Formula, Space group, Method, Average interband contribution to Im(ε) in the 800–2500 nm range
Y₃RhAu₂In₃, "P-62m, no. 189", r²SCAN, 24
Rh₅Al₂As, "Pbam, no. 55", r²SCAN, 36